Computed values

formula  space group  method  electronic DOS in a window of about ±0.2 eV centered on the Fermi energy [states/eV per atom]
NbSn2  P6422  vdW-DF-cx  0.575